Computed values

GGA-PBEsol gives the Si3Tc5 (211) surface (No. 140) a surface energy of 2.49 J/m².
r2SCAN+rVV10 gives the GaPZr4 (201) surface (No. 124) a work function of 3.58 eV.
r2SCAN+U gives Cu16La15O48Sn (No. 1) a density of 7.15 g/cm³ and an energy above competing phases of 47 meV/atom.
r2SCAN+rVV10 predicts that Cu2ZnSiSe2S2 (P1) has a bulk modulus of 82 GPa.
r²SCAN predicts that CrO6TaTi (No. 102) has a volume of 10.7 Å³ per atom.
PBE0 gives Hf7NaO16Sr (No. 1) a computed least direct gap of 2.68 eV, a density of 8.58 g/cm³ and an energy above competing phases of 59 meV/atom.
r²SCAN predicts that Hf4ZnN2 (Cmcm) has a net magnetic moment of 0.00 μB per atom.
r2SCAN+rVV10 predicts that C2H4B2O2 (No. 15) has a computed least direct gap of 3.95 eV.
r²SCAN gives the Co2FeSi2 (001) surface (No. 51) an adsorption energy of H2O by r2SCAN of -0.55 eV, an adsorption energy of NH3 by r2SCAN of -0.79 eV and an adsorption energy of H2O less that of NH3 by r2SCAN of 0.245 eV.
r²SCAN predicts that K3Mn2O8 (No. 166) has a volume of 15.4 Å³ per atom.
r²SCAN predicts that the (110) surface of ZrMnSi2 (Immm) has a surface energy of 1.87 J/m².
RPA, on RPBE's structures gives the AlC2Zr3 MAX phase (0001) surface (sites: 1) an adsorption energy of CO in the RPA of -2.49 eV.
RPBE predicts that the Na15Sn4 (110) surface (No. 220) (remark: on the second side of (110), O next to Na, H to Na and Sn) has a barrier to splitting adsorbed H2O in RPBE of 0.44 eV, a transition-state energy for splitting H2O in RPBE of -0.146 eV and an energy of H2O's fragments side by side in RPBE of -0.95 eV.
HSE06 gives AgGaMgTe3 (No. 8) a computed least direct gap of 1.08 eV and a computed band gap with spin-orbit coupling of 0.96 eV.
r²SCAN gives the (312) surface of Nb3Ru4Zn (P4/mmm) a surface energy of 2.52 J/m².
HSE06 gives Cu16Zn8Sn7WS32 (I-4) a computed band gap of 1.06 eV.
HSE06 predicts that Ca3O5Ti (No. 140) has a computed least direct gap of 4.45 eV.
r²SCAN gives MgN5Ti4 (No. 87) a net magnetic moment of 0.00 μB per atom.
r²SCAN gives the Mg2O3Zn (110) surface (No. 36) a surface energy of 1.36 J/m².
rev-vdW-DF2 predicts that SnGeO4 (Cmmm) has a density of 6.46 g/cm³ and an energy above competing phases of 45 meV/atom.
HSE06 predicts that Cu2SeSnTe3Zn (No. 1) has a net magnetic moment of 0.00 μB per atom.
HSE06 predicts that AlCOSc (No. 186) has a computed band gap of 2.18 eV.
r²SCAN predicts that MoO28Ta8Zn7 (No. 1) has a largest atomic moment of 1.88 μB, a magnetisation of 0.00 T and a lead of parallel spins over the best other order of -2 meV per magnetic atom.
r²SCAN gives C4N3Ti8 (No. 12) a bulk modulus of 250 GPa.